DFT results

When Ru3Ni intermetallic (Pmmm) is calculated with DFT-PBEsol, the density of states within about 0.2 eV of the Fermi energy is 1.208 states/eV per atom and the avg. Fermi velocity vF is 3.789 10⁵ m/s.
When the neutral v_{Zr} defect (next to 3 C and 3 N) in CN2Zr3 (P-3m1) (24-site supercell) is calculated with DFT-PBEsol, the density of states within about 0.4 eV of the Fermi energy is 0.183 states/eV per atom.
When the Bi_{Si} defect in 3C-silicon carbide (1 out of 16) is calculated with DFT-PBE (remark: doubtful), the total spin moment per cell is 0.405 μB and the largest single-site spin moment (m_max) is 0.019 μB.
When Co substituting for Pt in YPtBi (F-43m) (1 in 8) is calculated with SevenNet-l3i5 (machine-learned potential), the ΔE_sub is 1.7 eV.
We ran PBE0@PBE on an isolated sheet of ordered SbCl1.5I1.5 (P31m) (1L) (remark: doubtful) and found that its EA is 3.9 eV.
We ran MACE-MPA-0 (machine-learned potential) on MgCdZn3O5 (magnesium cadmium zinc oxide) (Cm) and found that its shear modulus (VRH average) is 35.51 GPa, its Hill-averaged Young's modulus is 96.52 GPa, its highest Γ-point phonon frequency of the simulation cell is 532.2 cm^-1, its energy relative to the composition-weighted average of Mg2Zn3O5 and Cd2Zn3O5 in their Cm forms is 2.328 meV per atom, its isotropic Poisson ratio (VRH) is 0.359 and its longitudinal wave velocity of the polycrystalline aggregate is 5.565 km s⁻¹.
We ran revPBE on an isolated sheet of HfSnMoS6 (hafnium tin molybdenum sulfide) (remark: doubtful: the gap is so narrow that the bands may be inverted) and found that its electron effective mass is 0.43 m_e.
We ran DFT-PBEsol on a neutral Co interstitial in Co (Fm-3m) (27-atom cell) and found that its density of states within about 0.4 eV of the Fermi energy is 1.096 states/eV per atom, its spin polarization near the Fermi level is -43.16 %, its total spin moment per cell is 43.39 μB and its largest single-site spin moment (m_max) is 1.646 μB.
We ran DFT-PBEsol on a (100)-oriented surface of ZrTa2 intermetallic (I4/mmm) (film thickness 5.0 Å) and found that its ⟨dNN⟩ is 2.756 Å, its film thickness (nucleus to nucleus) is 3.353 Å and its smallest interatomic separation is 2.687 Å.
We ran r2SCAN+D3(BJ) on the In_{Ge} defect (next to 6 Se) in GeSSe (P-3m1) (dopant: In, 7.14%) and found that its density of states within about 0.4 eV of the Fermi energy is 0.186 states/eV per atom.
When the (100) surface of cubic GeTe (Fm-3m) (18.0 Å film) is calculated with DFT-PBEsol, the surface formation energy is 0.2 J m⁻².
We ran DFT-PBEsol on the (110) surface of SnGe (F-43m) (6.5 Å film, hydrogen-capped) and found that its film thickness t between the outermost non-hydrogen atom centers is 4.241 Å and its minimum interatomic distance excluding H atoms is 2.622 Å.
We ran DFT (LDA) on an isolated sheet of MoSe3TeW (P2/m) (1L) (remark: doubtful) and found that its EA is 3.6 eV.
We ran DFT-PBE on TaMo3Ge4Si4 (I4mm) and found that its volume per atom is 15 Å³ per atom.
When the (10-10) surface of Ti4Al2CN (P-3m1) (7.8 Å film) is calculated with DFT-PBEsol, the electron work function is 3.9 eV.
We ran PET-MAD-S 1.6 (machine-learned potential) on As substituting for Ge (site 2 of 2) in GeSi6 (Cm) (1 in 6) and found that its ΔE_sub is 0.3 eV.